Computed values

WC run on TiMoAuAl intermetallic [No. 47] finished: density of states within about 0.4 eV of the Fermi level = 0.652 states/eV per atom